Computed values

MgCuP (P63/mmc, hexagonal) was studied in r²SCAN, where its average DOS within approximately ±0.4 eV of the Fermi level equals 0.092 states/eV per atom.